Computed values

1. Ni12Mn3Si in #123: r²SCAN electrons per atom (filled shells, Mn 3d) 5.7, band centre from the Fermi level (filled shells, Mn 3d) -2.60 eV, electrons per atom (filled shells, Ni 3d) 8.8, band centre from the Fermi level (filled shells, Ni 3d) -2.20 eV, electrons per atom (filled shells, Si 3p) 3.1, band centre from the Fermi level (filled shells, Si 3p) -5.11 eV
2. Zr3Co2Ge4 in C2/m: r²SCAN electrons per atom (filled shells, Zr 4d) 3.2, band centre from the Fermi level (filled shells, Zr 4d) -2.72 eV, electrons per atom (filled shells, Co 3d) 7.9, band centre from the Fermi level (filled shells, Co 3d) -2.32 eV, electrons per atom (filled shells, Ge 4s) 1.3, band centre from the Fermi level (filled shells, Ge 4s) -9.70 eV